DFT results

| Formula | Case | Functional | Remark | Magnitude of the imaginary frequency with all other glass atoms fixed [1/cm] | Distance between the attacked Al and the leaving O [Å] | d(Al–H) between the attacked atom and the attacking atom from the molecule [Å] | Distance of the transferred hydrogen from the incoming molecule's attacking hydrogen [Å] | Distance between the leaving-group oxygen and the transferring hydrogen [Å] |
|---|---|---|---|---|---|---|---|---|
| non-crystalline LaAlO3 | reaction Al-O + H2 → Al-H + H-O of one molecule with one Al-O bond, at one 1.76 Å bond picked as typical, with the attacked Al bonded to 4 O, and the leaving O to 2 Al and 1 La at angles of 113° and 125° to the bond, at the transition state | r²SCAN+rVV10 | a learned potential made the glass; other bonds change too; the attacked bond doesn't fully break | 680 | 1.85 | 2.17 | 1.20 | 1.10 |